Calculated properties

A surface O atom (bonded to Si, and to Si of the adsorbate; 0.1 Å above the adsorbate-free surface's top heavy atom) beside the adsorbed product of the step O-SiH(NMe2)2* + H2O → O-SiH(NMe2)(OH)* + HNMe2 (earlier: SiH(NMe2)3 binds at O-H and loses NMe2 as HNMe2) on (101)-oriented α-cristobalite SiO2 with a single-silanol surface concentration of 4.9 × 10¹⁴ cm⁻² (coverage = 0.61/nm2) was studied in r²SCAN ΔSCF on r²SCAN+rVV10 geometries (remark: its lab check passed, but had no case like this; the product may have lower forms), where its core-level O 1s binding energy (from the vacuum level of the adsorbate-free surface, calibrated to one measured line) equals 537.82 eV, its core-level O 1s binding-energy shift (relative to the substrate's own line) equals -0.15 eV, its initial-state part of the O 1s shift (relative to the substrate's own line) equals -0.20 eV and its final-state (screening) part of the O 1s shift (relative to the substrate's own line) equals 0.05 eV.